DFT results

Q: What does DFT (r2SCAN) give for Ru₃Si₂ (P3̄m1)?
A: The D(E) averaged from about 0.2 eV below to about 0.2 eV above E_F is 0.999 states/eV per atom, the unscreened plasma energy averaged over polarisation directions is 6.242 eV, the Drude plasma frequency for light polarized in the basal plane is 6.582 eV, the Drude plasma frequency for light polarized along c is 5.501 eV, the mean ρ_0 × λ over crystal directions is 6.252 10⁻¹⁶ Ω m² and the bulk resistivity × MFP, basal plane is 5.765 10⁻¹⁶ Ω m².